First-principles data

Formula  Symmetry  Method  States at the Fermi level [per eV per atom]
Ti₃MoPd₂  Cmmm  r²SCAN  0.89
ZrPt₂Cu  P4/mmm  r²SCAN  0.25
Y3AgZn3  C2/m  r²SCAN  0.81
V3MnIr6  P21/m  r²SCAN  0.58